Q: What does HSE06 (on a learned potential's structures, which DFT didn't relax again where its forces were small, with any size correction from that potential's own relaxations, and in HSE06's lattice) give for Sr2La2O5 [Cmce]?
A: The HSE06 migration barrier of interstitial Cu along the lowest-energy path is 0.896 eV.

Q: What does HSE06 (on a learned potential's structures, which DFT didn't relax again where its forces were small, with any size correction from that potential's own relaxations, and in HSE06's lattice) give for hexagonal yttrium indium oxide [No. 185]?
A: The HSE06 migration barrier of interstitial Cu along the lowest-energy path is 0.739 eV.

Q: What does HSE06 (on a learned potential's structures, which DFT didn't relax again where its forces were small, with any size correction from that potential's own relaxations, and in HSE06's lattice) give for orthorhombic lanthanum dititanate [No. 36]?
A: The HSE06 migration barrier of interstitial Cu along the lowest-energy path is 0.441 eV.

Task: estimate the HSE06 (on a learned potential's structures, which DFT didn't relax again where its forces were small, with any size correction from that potential's own relaxations, and in HSE06's lattice) result for tetragonal spinel manganese orthotitanate.
Answer: HSE06 migration barrier of interstitial Cu along the lowest-energy path 0.195 eV

Q: What does HSE06 (on a learned potential's structures, which DFT didn't relax again where its forces were small, with any size correction from that potential's own relaxations, and in HSE06's lattice) give for La2Zr2O7 [Fd-3m] (ion: Cu, by: interstitial, directions: 1)?
A: The HSE06 migration barrier of interstitial Cu along the lowest-energy path is 1.256 eV.

Task: estimate the HSE06 (on a learned potential's structures, which DFT didn't relax again where its forces were small, with any size correction from that potential's own relaxations, and in HSE06's lattice) result for BaGe2O5 [Cmce].
Answer: HSE06 migration barrier of interstitial Cu along the lowest-energy path 0.202 eV

Q: What does HSE06 (on a learned potential's structures, which DFT didn't relax again where its forces were small, with any size correction from that potential's own relaxations, and in HSE06's lattice) give for strontium scandium tantalum oxide (Sr2ScTaO6) [No. 14]?
A: The HSE06 migration barrier of interstitial Cu along the lowest-energy path is 0.915 eV.

Q: What does HSE06 (on a learned potential's structures, which DFT didn't relax again where its forces were small, with any size correction from that potential's own relaxations, and in HSE06's lattice) give for pyroxene CoGe2O6Sr?
A: The HSE06 migration barrier of interstitial Cu along the lowest-energy path is 0.305 eV.

Task: estimate the HSE06 (on a learned potential's structures, which DFT didn't relax again where its forces were small, with any size correction from that potential's own relaxations, and in HSE06's lattice) result for magnesium metavanadate [No. 12] (remark: here with no correction for the supercell's size).
Answer: HSE06 migration barrier of interstitial Cu along the lowest-energy path 0.54 eV

Q: What does a search for hops corrected in HSE06 (with a learned potential, which alone relaxed some or all structures) give for manganese iron niobium oxide (MnFeNb4O12) [No. 18]?
A: The HSE06 migration barrier of interstitial Cu along the lowest-energy path is 0.118 eV.

Task: estimate the HSE06 (on a learned potential's structures, which DFT didn't relax again where its forces were small, with any size correction from that potential's own relaxations, and in HSE06's lattice) result for zinc hafnium oxide (ZnHfO3) [No. 167].
Answer: HSE06 migration barrier of interstitial Cu along the lowest-energy path 0.225 eV

Q: What does a search for hops corrected in HSE06 (with a learned potential, which alone relaxed some or all structures) give for Cd3V2O8 [Cmce] (ion: Cu, by: interstitial, directions: 1)?
A: The HSE06 migration barrier of interstitial Cu along the lowest-energy path is 0.41 eV.

Task: estimate the a search for hops corrected in HSE06 (with a learned potential, which alone relaxed some or all structures) result for Ga4O9Sb2 [No. 55].
Answer: HSE06 migration barrier of interstitial Cu along the lowest-energy path 1.138 eV

Q: What does a search for hops corrected in HSE06 (with a learned potential, which alone relaxed some or all structures) give for Ta3N5 [Cmcm]?
A: The HSE06 migration barrier of interstitial Cu along the lowest-energy path is 1.187 eV.

Q: What does HSE06 (on a learned potential's structures, which DFT didn't relax again where its forces were small, with any size correction from that potential's own relaxations, and in HSE06's lattice) give for lutetium zinc iron oxide (LuZnFeO4) [No. 160]?
A: The HSE06 migration barrier of interstitial Cu along the lowest-energy path is 0.233 eV.

Q: What does HSE06 (on a learned potential's structures, which DFT didn't relax again where its forces were small, with any size correction from that potential's own relaxations, and in HSE06's lattice) give for CaTi(BO3)2 [R-3]?
A: The HSE06 migration barrier of interstitial Cu along the lowest-energy path is 0.122 eV.